First-principles data

[r2SCAN with HSE06 band edges] indium gallium zinc oxide [R3m], silver dopant on an indium site (AgIn), dopant-favourable growth limit, (Δμ_Ag, Δμ_In) = (0, -2.98) eV with respect to the elements (remark: not checked against measurements): defect formation energy of the +2 charge state for E_F at the valence band edge = 0.46 eV, defect formation energy of the +1 charge state for E_F at the valence band edge = 1.05 eV, defect formation energy of the 0 charge state for E_F at the valence band edge = 2.12 eV, defect formation energy of the -1 charge state for E_F at the valence band edge = 4.23 eV, defect formation energy of the -2 charge state for E_F at the valence band edge = 7.16 eV, formation energy with the Fermi level at midgap = 2.12 eV
[r2SCAN-D4//ωB97X-D3(BJ)] gas-phase dissociation InMe2(iPr) → InMe2 + iPr (remark: not checked against measurements): D_0 = 1.95 eV
[DFT (r2SCAN)] monoclinic HfO2 [P21/c], interstitial Ti, net spin 0 μB at charge +2 and 1 μB at charge +1 (remark: the spin is unsure; a lower electronic state was found; such values missed their lab check): reorganization energy in charge state +2, from the optimized geometry of charge state +1 = 0.82 eV, Huang-Rhys parameter for charge state +2, from the relaxed geometry of charge state +1 = 18, effective vibrational energy ħΩ of the charge +2 state along the +2/+1 configuration coordinate = 36 meV, reorganization energy in charge state +1, from the optimized geometry of charge state +2 = 0.79 eV, Huang-Rhys parameter for charge state +1, from the relaxed geometry of charge state +2 = 18, effective vibrational energy ħΩ of the charge +1 state along the +2/+1 configuration coordinate = 35 meV
[PBEsol ΔSCF on r2SCAN+rVV10 geometries] dehydrated amorphous SiO₂ with strained, exposed Si sites and 1.4 free OH/nm², C atom (in C3H9HfO3; bonded to 3 H and O; C-O 1.40 Å; one of 2 alike) of reacted Hf(OMe)4 (split into C3H9HfO3 (on O and Si) and CH3O (on Si)), at a coverage of 0.69/nm² (remark: not checked against measurements; one small patch, and a learned potential made the glass; the surface is metastable, as it has a lower form; other products may be lower): C 1s core-electron binding energy shift (ΔCEBE) from C bonded to 3 H and O in an isolated Hf(OMe)4 molecule = -0.32 eV
[r2SCAN on r2SCAN+rVV10 geometries] bare alpha-Al₂O₃ (0001), Cl atom (bonded to Al, and to Al of the surface; one of 3 alike) of intact adsorbed AlCl3, at a coverage of 0.73/nm²: ground-state q_Bader(Cl) = -0.82 e, Cl Bader charge (core-hole state, incl. hole charge) = -0.01 e, Bader electrons gained by the adsorbate upon core-hole creation (overestimates the charge transfer) = 0.17
[RPBE ΔSCF on r2SCAN+rVV10 geometries] half-monolayer (2×1) phase of O in triply coordinated sites on Mo(110), O atom (in C6H15O3Si; bonded to C and Si; one of 2 alike) of reacted Si(OEt)4 (split into C6H15O3Si (on Mo and O) and C2H5O (on Mo)), at a coverage of 0.89/nm² (remark: its lab check passed, but had no case like this; other products may be lower; the hole is probably overscreened in this small cell): binding energy E_b of the oxygen 1s level with respect to the Fermi energy after calibration to one experimental line = 532.56 eV
[ωB97M-V/SMD//B3LYP-D4 with 12 explicit outer waters and a learned potential's vibrations] aqueous conversion of [In(C2O4)3]³⁻ (octahedral, singlet, ligand bound by 6 carboxyl O) to [In(C2O4)3(H2O)]³⁻ (capped trigonal prismatic, singlet, ligand bound by 6 carboxyl O), balanced by liquid water; ligand, in any protonation state: oxalate (remark: not checked against measurements; unsure by about 10 kJ/mol): ΔG°(25 °C) = 2.0 kJ/mol
[RPA@PBEsol//r2SCAN+rVV10] AlMe2Cl adsorbed on a free monolayer of WS2, coverage 0.72 per nm², intact (remark: not checked against measurements; counts from the monomer, though the vapour can be largely dimers): electronic adsorption energy ΔE_ads, exothermic negative = -0.43 eV
[r2SCAN-D4//rev-vdW-DF2] solid Nb(C2H6Se)Cl5 (C2H6Se has SMILES C[Se]C), molecular crystal, space group Cmc21, 2 formula units per primitive cell (remark: the same calculation in rev-vdW-DF2 missed its lab check on differences between like compounds; melting and decomposition are ignored; this method overstates metal-organics' vapor pressures, on average over tenfold): common logarithm of the equilibrium vapor pressure in Pa at 25 °C = 1.1, common logarithm of the equilibrium vapor pressure in Pa at 50 °C = 2.2, common logarithm of the equilibrium vapor pressure in Pa at 100 °C = 3.9, common logarithm of the equilibrium vapor pressure in Pa at 150 °C = 5.2, temperature for a sublimation pressure of 1 Torr = 322 K
[DFT (r2SCAN)] amorphous Ga2O3, O atom (bonded to 3 Ga at 1.82 to 1.90 Å), defect-free, quenched sample 2 (remark: such values missed their lab check; a learned potential made the glass): NQCC C_Q for ¹⁷O = 5.22 MHz, η (EFG) = 0.25
[CCSD(T)//ωB97X-D3(BJ)] gas-phase dissociative ionization e⁻ + BCl(OEt) → BCl⁺ + OEt + 2 e⁻ (remark: not checked against measurements; a structure keeps a stray imaginary mode): thermodynamic energy threshold E_thr at 0 K = 14.03 eV
[harmonic transition-state theory on optB88-vdW//rev-vdW-DF2] the reaction cod* → cyclo[CCH2CH2CHCHCH2CH2CH]* + H* on Ru(0001), cod: 1,5-cyclooctadiene (remark: the same calculation in rev-vdW-DF2 missed its lab check on barriers): lg(k_fwd/s⁻¹) at 200 °C = 12.0, lg(k_fwd/s⁻¹) at 300 °C = 12.2, lg(k_fwd/s⁻¹) at 400 °C = 12.4, log10 of the site-normalized backward rate constant in s⁻¹ at unit coverages, 300 °C = 8.0, log10 γ at 300 °C, γ = reaction probability per gas-surface collision = 0.0